Calculated properties

GGA-PBEsol predicts that a kink in the step along [1-11] on the (110) surface of RuAl (Pm-3m) (unreconstructed, from the vicinal (6 5 -2) and (10 7 -2) surfaces with kinks 8.6 and 12.0 Å apart and terraces 8.0 and 8.9 Å wide, mean of its four sorts of kink) (remark: the same calculation in r2SCAN+rVV10 missed its lab check; not converged with the slab's thickness or the k-mesh; negative in at least one functional, perhaps from numerical error or the kinks' interaction; may include a rearrangement that the flat terrace's cell can't make) has a kink energy of 243 meV. PBEsol on HSE06 geometries gives a C dopant on an O site paired with a Sc dopant on a Zr site in monoclinic zirconium oxide (P2_1/c) (charge +1, spin 1, on the O site with 3 Zr at a mean 2.09 Å, about C1 symmetry, nucleus: Zr with 6 O at 2.10 to 2.23 Å and 1 C at 2.37 Å, 2.37 Å from the atom with the most spin) a quadrupolar coupling constant of ⁹¹Zr of -37.6 MHz and a spin density integrated over the atom's Voronoi cell of 0.095 electrons. GGA-PBEsol predicts that randomly distributed Al vacancies in cubic trinickel aluminide (Ni3Al) (Pm-3m) (2.9 per 100 lattice sites, i.e. 12% of the Al sublattice, ferromagnetic initialization) (remark: any ferromagnetism of this host is weak, and may not be real) has a mean absolute local magnetic moment of 0.23 Bohr magnetons and a maximum magnitude of the on-site magnetic moment of 0.60 Bohr magnetons. HISS gives oxygen interstitial (O_i) in amorphous Ga-Zn oxide with Ga:Zn = 2:1 (at a site where it rests at charge 0 as a peroxide ion, with O bonded to Ga at 1.96 Å, Zn at 2.02 Å, and O bonded to Zn at 1.98 Å, Ga at 1.98 Å, Fermi level at the conduction band minimum, against ½O2) (remark: a learned potential made the glass; not checked against measurements, and a related check on crystals missed; one site in one model) a formation energy of the defect in the 0 charge state of 1.14 eV. LAK on r²SCAN geometries predicts that a Ga atom (bonded to 4 O; 2.81 Å from the defect) at an O vacancy with one H 4.1 Å away (charge -1; as H on metal; the missing O was bonded to 2 Ga and 1 Zn; the metals nearest to the vacant site are In at 2.0 Å, In at 2.1 Å, In at 2.4 Å, Ga at 2.8 Å and Ga at 3.5 Å) in a-InGaZnO4 (remark: such values missed their lab check; a learned potential made the glass; it may ionize in a larger cell; metals trap two of the electrons, and in HSE06 such forms are almost never as stable as charge +1) has a ⁷¹Ga C_Q of 23.6 MHz. LAK ΔSCF on r²SCAN geometries gives a Ga atom (neighbours O at 1.81, 1.85, 1.85 and 1.94 Å; nearest metal In at 3.05 Å; 2.7 Å from the defect) at interstitial H (charge +1; as a hydroxyl; nearest metals Ga at 2.5 Å, In at 2.6 Å, Ga at 2.7 Å, In at 2.9 Å and Ga at 2.9 Å) in amorphous InGaZnO_x (In/Ga/Zn molar ratio 2/3/1) (remark: not checked against measurements; a learned potential made the glass; without the cell's charged background, about 0.2 eV higher per unit of positive charge) a gallium 2p core-level binding energy minus its mean value in the film without defects of 0.10 eV. r²SCAN predicts that substitutional aluminum (Al_Hf) near the interface in an amorphous HfO2-on-InGaZn4O7 stack, both layers amorphous (within a-HfO2, 1.0 Å beyond interface 1, first shell of 5 O) (remark: one site in one model; shallow levels aren't counted) has a stable charge state at the a-InGaZn4O7 VBM of 1 e and a defect charge state with the Fermi level at the conduction band edge of amorphous InGaZn4O7 of -1 e. HISS gives an O vacancy with 2 N in place of 2 O beside it near the interface of SiO2 on the polar faces of GaN (0.7 Å inside the a-SiO2 layer, measured from interface 1 with the Ga-face (0001) of GaN) (remark: one site in one model; shallow levels aren't counted; involves a charge at which two N have bonded as N2 or its anion; the defect moves or rebonds away from this site; includes a wider rearrangement of the stack; its depth differs with its charge) a stable defect charge at E_F − E_V = 0, with E_V that of GaN of 4 e and a lowest-energy charge state with the Fermi level at the GaN CBM of -1 e. HSE gives a Ca dopant on a Ga site paired with a F dopant on a N site in wurtzite gallium(III) nitride (charge 0, spin 1/2, about C1 symmetry, nucleus: N with 4 Ga at 1.93 to 1.95 Å, 4.84 Å from the atom with the most spin) (remark: this charge is never the stable one) a ¹⁴N Fermi contact hyperfine constant of 4.66 MHz, a dipolar hyperfine coupling T of ¹⁴N (A∥ = A_iso + 2T) of 0.47 MHz, a C_Q(¹⁴N) of -0.18 MHz, an EFG asymmetry (V_xx − V_yy)/V_zz of 0.25, a spin density integrated over the atom's Voronoi cell of 0.010 electrons and a N_s↑ − N_s↓ in the atom's PAW sphere of 0.002 electrons. HSE06-D3(BJ)//r²SCAN+rVV10 gives the etch step (*O)Si(OH)3 + H2O(g) → *OH + Si(OH)4(g) (H2O breaking the last Si-O back bond; once the site has reacted with 2 H2O) on α-cristobalite SiO2(101) surface with 4.9 NH2 groups per nm² (1.63 nm² surface cell) (remark: not checked against measurements; the surface is metastable, as it has a lower form) a reactant adsorption energy (negative if bound) of -0.66 eV, a reaction energy ΔE_r (free reactants → free products) of 0.70 eV, a final-state energy relative to the separated reactants (products still adsorbed) of -0.62 eV and a desorption energy of the gas-phase product of 1.32 eV. optB86b-vdW on r²SCAN geometries predicts that a Si dopant on a B site in hexagonal hafnium diboride (HfB2) (P6/mmm) (chemical potentials bounded by the elemental phases or spontaneous vacancy formation, competing compounds not considered) (remark: not checked against measurements; may not be converged with the cell's size) has a dissolution energy of Si from bulk Si (Hf-rich) of 1.18 eV and a dissolution energy of Si from bulk Si (B-rich) of 2.74 eV. optB88-vdW//rev-vdW-DF2 predicts that HCOO adsorbed on the Mo(321) surface at an ethylbenzene precoverage of 1.2 nm⁻² (1.67 nm² cell, PhEt: ethylbenzene) (remark: the same calculation in rev-vdW-DF2 missed its lab check on clean surfaces; the clean surface's cell may differ in width) has a ΔE_ads relative to the clean surface (positive = weaker adsorption) of -0.05 eV. PBEsol ΔSCF on r²SCAN+rVV10 geometries gives an O atom (bonded to C, and to Al of the surface) of intact adsorbed acetic acid on AlN(0001), with three F for every four top Al atoms (coverage 1.00 per nm²) (remark: its lab check passed, but had no case like this; the slab has an unscreened polarization field; the slab's own field lowers the top's lines by roughly 0.55 eV against the substrate's; a bond of the surface opens) an E_B(O 1s) (adsorbate-free surface E_vac = 0, calibrated to one experimental line) of 540.03 eV. optB86b-vdW on r²SCAN geometries predicts that dissolved Cd in TiC (Fm-3m) (rich limits set by the pure elements or spontaneous vacancies, ignoring other compounds) (remark: the same calculation in r2SCAN missed its lab check) has an equilibrium E_a for C-vacancy-assisted diffusion from the ground-state site, Ti-rich of 3.02 eV and an activation energy for C-vacancy-mediated diffusion at equilibrium under C-rich conditions, referenced to the most stable site of 3.89 eV. DD-PBE0 on HSE06 geometries gives substitutional Be paired with substitutional N in cubic diamond (carbon) (charge +1, spin 1, about C3v symmetry, nucleus: Be with 1 N at 1.59 Å and 3 C at 1.71 Å, part of the defect, 1.71 Å from the atom with the most spin) an A_iso(⁹Be) of 2.39 MHz, a dipolar hyperfine coupling constant T of ⁹Be (A∥ = a_iso + 2T) of 1.77 MHz, an e²qQ/h (⁹Be) of -0.54 MHz and a spin density integrated over the atom's Voronoi cell of 0.213 electrons. rev-vdW-DF2//r²SCAN+rVV10 predicts that the reaction Si-H* + SiH2(NMe2)2 → Si-SiH2(NMe2)* + HNMe2 (ligand exchange on a hydrogen-ended surface) on H/Si(100)-(2×1) with one H at each end of every dimer (1.18 nm² supercell) (remark: not checked against measurements; includes a rearrangement after desorption; the by-product is still bonded) has a desorption energy E_des of the gaseous product of -0.15 eV.